Computed values

Task: estimate the DD-PBE0 on HSE06 geometries result for the Si-N pair (Si_Al–N_i) in 2H-aluminium nitride (charge -1, spin 1/2, about C1 symmetry, nucleus: Al with 5 N at 1.92 to 2.08 Å, 2.94 Å from the atom with the most spin) (remark: this charge is never the stable one).
Answer: quadrupole coupling eQVzz/h of ²⁷Al -2.21 MHz and net spin on the atom (in its Voronoi cell) 0.011 electrons

Task: estimate the PBEsol on HSE06 geometries result for the Ca-Ga pair (Ca_Al–Ga_Al) in alpha-aluminium oxide (charge 0, spin 1/2, about C1 symmetry, nucleus: Al with 6 O at 1.84 to 1.95 Å, 1.95 Å from the atom with the most spin).
Answer: quadrupole coupling eQVzz/h of ²⁷Al 3.28 MHz and net spin on the atom (in its Voronoi cell) 0.003 electrons